Computed values

At the r²SCAN-D4//ωB97X-D3(BJ) level, Al(O)H → AlH + O (gas phase) (remark: not checked against measurements) shows a dissociation energy at 0 K of 5.42 eV.
At the r2SCAN level, bcc Mo(211) under a thin melt-quenched Si3N4 layer (layer of 48 atoms per nm², mean of 2 samples, 146 Å² surface cell) (remark: not checked against measurements; a learned potential made the layer) shows a share of surface-reflected electrons that conserve k∥ of 0.32 and a R_inter (fraction of electrons reflected into another band) of 0.43.
At the r²SCAN-D4//ωB97X-D3(BJ) level, dissociative electron attachment to gas-phase MoHF yielding MoH⁻ + F (remark: not checked against measurements; a ground state's spin is unsure) shows a thermodynamic threshold energy at 0 K of 4.69 eV.
At the r2SCAN level, a Ga atom (bonded to 4 O; 3.91 Å from the defect) at an O vacancy (charge +2; the missing O was bonded to 2 In and 1 Ga; nearest metals Ga at 2.1 Å, In at 2.4 Å, In at 2.8 Å, Ga at 3.5 Å and In at 3.8 Å) in amorphous InGaZnO4 cooled from the melt at 270 K/ps (remark: such values missed their lab check; a learned potential made the glass; includes a lasting rearrangement of the glass) shows a ⁷¹Ga quadrupolar coupling constant C_Q of 22.2 MHz and an EFG asymmetry parameter η of 0.66.
At the r²SCAN+rVV10//rev-vdW-DF2 level, Co(CH2CHCH2)* + H* → Co* + CH3CHCH2* on CoAl(110) (mixed Al/Co termination) (remark: the same calculation in rev-vdW-DF2 missed its lab check; the energy of spin polarization is rev-vdW-DF2's; the program warned about an electronic state; may be too high, as its change with spin is borrowed; the slab's lower magnetic state isn't used) shows a transition-state energy relative to the separately adsorbed reactants of 1.54 eV.
According to HSE06-D3(BJ)//r²SCAN+rVV10, the reaction Li* + F* + CH3OH(g) → Li(OCH3)* + HF(g) at a top Li atom (originally bonded to 5 F) on LiF(100) surface (1.18 nm² surface cell) (remark: not checked against measurements) has a ligand-uptake reaction energy of 0.89 eV.
At the HSE06 on r²SCAN geometries level, C [Fd-3m] (in uniaxial strain normal to (111), lateral lattice held) (remark: not checked against measurements) shows an ideal strength under uniaxial strain (estimated at the r2SCAN peak strain) of 98.9 GPa.
According to HSE06 + Boltzmann transport with a constant relaxation time, chalcopyrite CuTlSe2 (at the r2SCAN equilibrium geometry) (remark: the same calculation in r2SCAN missed its lab check on Hall coefficients for a constant mean free path; its Fermi surface is small, so slight doping could change this greatly; it has a gap, or nearly one, in some functional, so may be no metal) has an ordinary Hall effect (OHE) coefficient in a weak a-axis magnetic field at 295 K (negative for electrons) of -27500 ×10⁻¹⁰ m³/C, a normal Hall coefficient at 295 K in a weak magnetic field parallel to c (negative for n-type conduction) of -30900 ×10⁻¹⁰ m³/C and an orientation-averaged normal Hall coefficient at 295 K (low field, negative for n-type conduction) of -28600 ×10⁻¹⁰ m³/C.
At the RPBE + transition-state theory with r²SCAN vibrations level, a V_Al center in WAl5 [P6322] (remark: the same calculation in r2SCAN missed its lab check on diffusion in compounds) shows a log10 D_defect (cm²/s) at 300 °C, in-plane (⊥ c) of -7.0.
According to transition-state theory on RPBE with r²SCAN+rVV10's prefactor, a ruthenium adatom on magnesium (0001) (remark: the same calculation in r2SCAN+rVV10 missed its lab check on barriers; the adatom is metastable, as it's lower once it enters or rearranges the surface; functionals disagree on its spin; only a scale, as the barrier is under 3 kT) has a single-path hopping rate in the most favourable direction at 250 °C of 1.3e+11 s⁻¹ and a single-path hopping rate in the most favourable direction at 400 °C of 2.5e+11 s⁻¹.
At the rev-vdW-DF2 level, a substitutional S impurity at a lattice site 2.2 Å beneath the (110) surface of Nb (remark: a whole plane shifted sideways, so it may depend on the slab's size) shows a height of S relative to the top atomic plane of the clean surface of -2.92 angstrom, a displacement Δr of S from its nominal lattice site of 0.67 angstrom, a shortest d(S–Nb) of 2.39 angstrom, a Bader effective charge of S of -1.24 e and a maximum host-atom displacement of 1.14 angstrom.
According to HSE06-D3(BJ)//r²SCAN+rVV10, the etch step (*Ge)2(*SiF)GeF + HF(g) → (*Ge)(*SiF)GeF2 + *GeH (HF breaking the Ge-Ge back bond) on Si0.5Ge0.5(100)-(2×1), with one F on each dimer atom (1.22 nm² surface cell) (remark: r2SCAN+rVV10 missed its lab check on barriers; one random arrangement of the alloy) has an energy barrier from the adsorbed state of 1.84 eV, an energy of the TS referenced to the separated reactants of 1.38 eV and an activation barrier in the reverse direction of 1.08 eV.